Computed values

| Formula | Space group | System | Functional | Remark | Result | measured |
|---|---|---|---|---|---|---|
| zinc selenide(010) | Pmmn | 12.3 Å thin film | hybrid DFT (HSE06) | - | calculated smallest direct gap 2.705 eV | bulk ZnSe (F-43m): band gap 2.58 eV (298 K) |
| InGaB2As4 | P1 | (010) surface, 5.5 Å film | HISS | doubtful: it includes the strain energy of another functional's geometry | surface energy 0.76 J/m² | - |
| Rb2CuAuI2Br4 | Fmmm | - | DFT (PBEsol) | - | calculated band gap 0.43 eV | - |
| YAu2GaAl | P4/nmm | - | DFT (LDA) | - | density of states within about 0.4 eV of the Fermi level 0.454 states/eV per atom | - |
| Hf5CdSi4 | P4/m | intermediate defect pair | DFT (PBEsol) | doubtful | interaction energy of the pair (negative for attraction) -0.227 eV | - |
| Pb2GeBr6 | P-31m | - | MS-PBEl | - | calculated widest gap near the Fermi level 2.504 eV; calculated gap between filled and empty levels 2.504 eV | - |
| SrAgBiSe3 | P2_1/m | tin atom occupying a bismuth lattice site (SnBi), substituted fraction x = 1/4 | DFT (PBEsol) | doubtful | net spin moment of the cell 0.147 μB; largest spin moment on one atom 0.026 μB | - |
| CsLiMgS2 | I-4m2 | - | PET-OMAD-S (machine-learned potential) | - | lowest optical phonon at the zone centre (negative if imaginary) 62.90 cm⁻¹ | - |
| BaCuBiSe3 | P-1 | cobalt atom occupying a copper lattice site (CoCu), substituted fraction x = 1/6 | r2SCAN+rVV10 | - | net spin moment of the cell 2 μB; largest spin moment on one atom 1.897 μB | - |
| Sc5Pd4Zn | P4/mmm | (110) surface, 6.9 Å film | r2SCAN+rVV10 | - | work function 3.77 eV | - |
| ordered GaP0.75As0.25 | I-42m | zinc atom occupying a gallium lattice site (ZnGa), with 12.5% zinc | hybrid DFT (HSE06) | - | calculated widest gap near the Fermi level 1.799 eV; calculated gap between filled and empty levels 0.000 eV | GaP0.75As0.25 (alloy, F-43m): band gap 2.12 eV (300 K, indirect, single-crystal epitaxial film, optical measurement) |
| silver trifluoride | Im-3 | oxygen atom occupying a fluorine lattice site (OF), substituted fraction x = 1/24 | DFT (PBEsol) | - | density of states within about 0.4 eV of the Fermi level 0.399 states/eV per atom | - |
| RuCoNi | Pmm2 | (010) surface, 5.3 Å film | DFT (PBEsol) | - | calculated band gap 0.00 eV | - |
| H2CdO2 | Cm | silver atom occupying a cadmium lattice site (AgCd), substituted fraction x = 1/6 | r2SCAN+D3(BJ)-ATM | - | net spin moment of the cell 1 μB; largest spin moment on one atom 0.483 μB | - |
| LiC2HO2(010) | P-1 | 9.4 Å thin film | HISS | - | electron affinity 2.55 eV | - |
| Ta3WMo8 | Immm | (001) surface, 9.5 Å film | PET-OMat-S (machine-learned potential) | - | surface energy 3.38 J/m² | - |
| TaMo2C | P6_3/mmc | - | hybrid DFT (HSE06) | - | calculated band gap 0.00 eV | - |
| LaRu2Sb2 | P4/nmm | neutral ruthenium vacancy defect (VRu) (5-fold site), 30-site supercell, all Δμ = 0 relative to the elemental phases | optB88-vdW | doubtful: it includes the strain energy of another functional's geometry | formation energy -0.03 eV | - |
| Y8ZnAs3Te4 | R-3m | silicon atom occupying an arsenic lattice site (SiAs), substituted fraction x = 1/6 | r2SCAN+rVV10 | - | density of states within about 0.4 eV of the Fermi level 0.397 states/eV per atom | - |
| Fe4Ir | - | (110)-oriented slab, approximately 9 Å thick, {310} in cubic notation, with ruthenium replacing the outermost iron | GAM | - | density of states within about 0.2 eV of the Fermi level 0.882 states/eV per atom; spin polarisation near the Fermi level -19.40 %; largest spin moment on one atom 3.051 μB | - |
| Mg3ZnIn | C2/m | (001) surface, 9.3 Å film | DFT (PBEsol) | - | work function 4.17 eV | - |
| Sr2MgPoO6 | C2/m | neutral oxygen vacancy defect (VO) (3-fold site), 30-site supercell, all Δμ = 0 relative to the elemental phases | WC | doubtful: it includes the strain energy of another functional's geometry | formation energy 1.40 eV | - |
| Sc3InAl4N8 | Pm | - | DFT (r2SCAN) | - | lattice constant a 7.754 Å; lattice constant b 3.296 Å; lattice constant c 7.794 Å; β of the conventional cell 96.65 ° | - |
| Mg3SnSe4 | I-42m | - | MS0 | doubtful | electron effective mass 0.59 electron masses | - |